tetragonal Ba₂ZrSnO₆ (space group P4/mmm, no. 123) | DFT (LDA) (remark: doubtful: it includes the strain energy of another functional's geometry) | formation energy: -3.22 eV/atom
β′-AgZn (space group Pm-3m, no. 221) | DFT-PBEsol | density of states within about 0.2 eV of the Fermi level: 0.240 states/eV per atom | mean Fermi velocity: 14.15 10⁵ m/s | shear modulus (Hill average): 32.52 GPa | Young's modulus (Hill average): 89.65 GPa
InAlSb2 (space group P-4m2) | revTPSS | volume: 32.1 Å³/atom
hexagonal CoSe (cobalt(II) selenide) (space group P6₃/mmc, no. 194) | PW91 | calculated band gap: 0.00 eV